Computed values

PBEsol run on Co_2 cluster on α-cristobalite SiO2(101) (4.9 Si-H/nm²), minimum-energy configuration found, non-reacted with the surface (remark: the same calculation in r2SCAN+rVV10 missed its lab check; rests on an intact structure that is metastable against reacting with the surface; a cluster reacted with the surface in this method; the flat form may be barely stable, or a saddle) finished: per-atom dissociation energy of the supported cluster into isolated adatoms = 1.73 eV, detachment energy of one atom to an isolated adatom = 3.46 eV, energy per metal atom referenced to the bulk phase of the metal = 3.67 eV, E_bind per atom, free-atom reference (positive = stable) = 2.15 eV
r2SCAN+rVV10 run on cluster of 2 Co atoms on Si(111) terminated by a single H on each top Si atom, putative ground state, reactive adsorption included (remark: this method missed its lab check; an atom lies within the surface; the lowest form lies wholly beneath the top layer; it reacts with the surface, and a lower structure may well be missing) finished: per-atom dissociation energy of the supported cluster into isolated adatoms = 0.19 eV
r2SCAN+rVV10 run on adsorbed niobium cluster of 2 atoms on clean GaN(10-10), minimum-energy configuration found, non-reacted with the surface (remark: this method missed its lab check; the intact adatom is only metastable; rests on an intact structure that is metastable against reacting with the surface) finished: per-atom dissociation energy of the supported cluster into isolated adatoms = -0.01 eV, detachment energy of one atom to an isolated adatom = -0.01 eV